Computed values

| Formula | Symmetry | System | Theory | Remark | Work function [eV] |
|---|---|---|---|---|---|
| BaPd4B (barium palladium boride) | Pnma | (001) face, film thickness 17.9 Å | PBEsol | - | 3.0 |
| Ag5In2Sn2 | P-1 | (010) surface, 10.2 Å film | HISS | - | 4.1 |
| W3Mo4 | C2/m | (110) surface, 4.3 Å film | PBEsol | - | 4.4 |
| Hf4GaGeC2 | P-6m2 | (11-20) face, film thickness 4.9 Å | HSE06 | - | 3.4 |
| Lu2Pt intermetallic | Pnma | (001) face, film thickness 12.7 Å | HSE06 | - | 2.9 |
| Fe2CoNi3 | Cmmm | (010) surface, 15.7 Å film | WC | - | 4.3 |
| hexagonal Ni3Sn | - | (10-10) face, film thickness 13.6 Å | r2SCAN | - | 4.5 |
| YScAuAg intermetallic | P4mm | (110) face, film thickness 7.3 Å | TM | - | 3.4 |
| Zr5CN4 | Immm | (010) face, film thickness 9.1 Å | AM05 | - | 2.1 |
| Co3Al intermetallic | Fm-3m | (110) face, film thickness 7.9 Å | PBEsol | - | 5.0 |
| Sr4Sb2N | - | (100) slab, ~10 Å thick, indexed on the ordered crystal's axes, outermost Sb replaced by Bi | HSE06 | - | 3.8 |
| TaNbMnB4 (tantalum niobium manganese boride) | Imm2 | (010) face, film thickness 8.0 Å | r2SCAN | doubtful | 4.8 |
| WOF3 | - | V substituting for W in a sheet, 1 in 4 | PBEsol | - | 6.0 |
| TiSSe | - | substitutional As on the S site in a sheet, site fraction 1/12 | PBEsol | - | 5.6 |
| Au2CuSn3 intermetallic | P6322 | (11-20) face, film thickness 11.1 Å | vdW-DF3-opt2 | - | 4.6 |
| HfPd8Al2 | Immm | (010) surface, 10.3 Å film | PBEsol | - | 4.7 |
| CaMnRuSi2 | I-4m2 | (100) surface, 7.9 Å film | r2SCAN | - | 3.9 |
| AlBiS2 (aluminum bismuth sulfide) | P2/c | (010) face, film thickness 10.5 Å | WC | - | 4.9 |
| V2MoFe intermetallic | Fm-3m | (110) face, film thickness 8.3 Å | PBEsol | - | 4.8 |
| FeSi | Pm-3m | (110) surface, 5.8 Å film | HSE06 | - | 4.8 |
| MgIr4 intermetallic | - | (110) slab, approximately 13 Å thick, {210} in cubic notation, with platinum replacing the outermost iridium | MS-PBEl | - | 5.2 |
| RuPt | R-3m | (10-11) surface, 9.3 Å film | TM | - | 5.3 |
| Pd6Cu2Ge (palladium copper germanide) | P-62m | (10-10) face, film thickness 6.3 Å | r2SCAN | - | 4.8 |
| LaIrSbO | P4/nmm | (101) surface, 7.6 Å film | TM | - | 3.6 |